{"compound": "bixbyite In2O3", "space_group": "Ia-3", "system": "N on O's site, charge +3, spin 1, about C1 symmetry", "method": "HSE06", "net spin magnetization summed over all In sites [electrons]": 0.05, "net spin magnetization summed over all N sites [electrons]": 1.23, "net spin magnetization summed over all O sites [electrons]": 0.73}